{"formula": "tetragonal Ru₂GeGa", "sg": "P4/mmm, tetragonal", "xc": "r2SCAN", "density [g/cm³]": 10.59, "mean distance to the nearest neighbour [Å]": 2.588, "lattice constant a [Å]": 2.998, "lattice constant c [Å]": 6.011, "mean distance from the Ga site to its 14 nearest neighbours [Å]": 2.783}
{"formula": "tetragonal Cu₂CdPbS₄", "sg": "I4̄2m, tetragonal", "xc": "HSE06", "remark": "doubtful", "calculated band gap [eV]": 0.28}